Calculated properties

Compound	Symmetry	System	Functional	Density of states within about 0.2 eV of the Fermi level [states/eV per atom]
SnAu	-	slab model of the (10-10) surface, ≈12-Å-thick layer	PBE	0.524
In	P6₃/mmc, hexagonal	(0001)-oriented surface, 5.4 Å slab	LDA	0.645